r²SCAN gives an O atom (bonded to 1 Ga and 2 Zn; 3.21 Å from the defect) at interstitial H (charge +1; as a hydroxyl; nearest metals Zn at 2.3 Å, Zn at 2.4 Å, In at 2.6 Å, Zn at 2.7 Å and Ga at 2.9 Å) in low-density a-InGaZnO4 (ρ = 4.75 g/cm³) (remark: not checked against measurements; a learned potential made the glass; without the cell's charged background, about 0.2 eV higher per unit of positive charge; with the core hole its sign may differ) an initial-state O 1s core-level binding energy shift relative to the O average in the defect-free film of 0.03 eV and an O 1s binding energy shift in the initial-state approximation, relative to the same atom without the defect of 0.25 eV.
r²SCAN gives an O atom (bonded to 1 In, 1 Ga and 2 Zn; 2.93 Å from the defect) at an O vacancy (charge 0; the missing O was bonded to 1 In, 1 Ga and 2 Zn; nearest metals Zn at 1.8 Å, Ga at 2.1 Å, In at 2.5 Å, Zn at 2.6 Å and Zn at 2.9 Å) in non-crystalline In–Ga–Zn oxide with [In]:[Ga]:[Zn] = 1:1:2 (remark: not checked against measurements; a learned potential made the glass; with the core hole its sign may differ) an initial-state O 1s core-level binding energy shift relative to the O average in the defect-free film of 0.02 eV and an O 1s binding energy shift in the initial-state approximation, relative to the same atom without the defect of -0.06 eV.
r²SCAN gives an O atom (bonded to 1 In and 3 Zn; 2.80 Å from the defect) at interstitial H (charge -1; as a hydroxyl; nearest metals Zn at 2.5 Å, Zn at 2.5 Å, Zn at 2.6 Å, Zn at 2.8 Å and Zn at 3.0 Å) in non-crystalline In–Ga–Zn oxide with [In]:[Ga]:[Zn] = 1:3:6 (remark: not checked against measurements; a learned potential made the glass; it may ionize in a larger cell; metals trap two of the electrons, and in HSE06 such forms are almost never as stable as charge +1; without the cell's charged background, about 0.2 eV higher per unit of positive charge; with the core hole its sign may differ) an initial-state O 1s core-level binding energy shift relative to the O average in the defect-free film of -0.28 eV and an O 1s binding energy shift in the initial-state approximation, relative to the same atom without the defect of -0.31 eV.
r²SCAN predicts that an O atom (bonded to 1 In, 2 Ga and 1 Zn; 3.29 Å from the defect) at interstitial H (charge +1; as a hydroxyl; nearest metals In at 2.5 Å, Ga at 2.6 Å, In at 2.7 Å, In at 2.7 Å and In at 2.8 Å) in amorphous In-Ga-Zn oxide (In:Ga:Zn = 3:1:1) (remark: not checked against measurements; a learned potential made the glass; without the cell's charged background, about 0.2 eV higher per unit of positive charge; with the core hole its sign may differ) has an initial-state O 1s core-level binding energy shift relative to the O average in the defect-free film of 0.95 eV and an O 1s binding energy shift in the initial-state approximation, relative to the same atom without the defect of 0.14 eV.
r²SCAN gives an O atom (bonded to 3 In and 1 Ga; 2.54 Å from the defect) at an O vacancy holding one H (charge +1; as H on metal; the missing O was bonded to 1 In and 3 Ga; nearest metals Ga at 1.8 Å, In at 2.0 Å, Ga at 2.5 Å, Ga at 2.7 Å and Ga at 3.0 Å) in amorphous In-Ga oxide (In:Ga = 1:1) (remark: not checked against measurements; a learned potential made the glass; without the cell's charged background, about 0.2 eV higher per unit of positive charge; with the core hole its sign may differ) an initial-state O 1s core-level binding energy shift relative to the O average in the defect-free film of 0.50 eV and an O 1s binding energy shift in the initial-state approximation, relative to the same atom without the defect of 0.26 eV.
r²SCAN gives an O atom (neighbours Ga at 1.84 Å (which has 4 O), In at 2.13 Å (5 O), In at 2.28 Å (5 O), In at 2.29 Å (6 O); 2.7 Å from the defect) at an O vacancy holding one H (charge +1; as H on metal; the missing O was bonded to 2 In and 1 Ga; nearest metals In at 2.0 Å, In at 2.1 Å, Ga at 2.8 Å, In at 3.1 Å and Ga at 3.2 Å) in non-crystalline In-Ga oxide of metal composition In:Ga = 2:1 (remark: not checked against measurements; a learned potential made the glass; includes a lasting rearrangement of the glass; without the cell's charged background, about 0.2 eV higher per unit of positive charge; with the core hole its sign may differ) an initial-state O 1s core-level binding energy shift relative to the O average in the defect-free film of 0.50 eV and an O 1s binding energy shift in the initial-state approximation, relative to the same atom without the defect of 0.42 eV.
r²SCAN predicts that an O atom (bonded to 3 In and 1 Zn; 2.81 Å from the defect) at an O vacancy (charge 0; the missing O was bonded to 3 In and 1 Zn; nearest metals Zn at 1.8 Å, In at 2.0 Å, In at 2.5 Å, In at 2.7 Å and Zn at 2.8 Å) in amorphous In-Zn oxide (In:Zn = 1:1) (remark: not checked against measurements; a learned potential made the glass; with the core hole its sign may differ) has an initial-state O 1s core-level binding energy shift relative to the O average in the defect-free film of -0.22 eV and an O 1s binding energy shift in the initial-state approximation, relative to the same atom without the defect of 0.27 eV.
r²SCAN predicts that an O atom (neighbours Ga at 1.78 Å (which has 4 O), Ga at 1.91 Å (5 O), In at 2.15 Å (6 O)) in non-crystalline In–Ga–Zn oxide with [In]:[Ga]:[Zn] = 2:1:2 (defect-free, quenched sample 4) (remark: not checked against measurements; a learned potential made the glass) has an initial-state O 1s core-level binding energy shift relative to the O average in the defect-free film of -0.49 eV.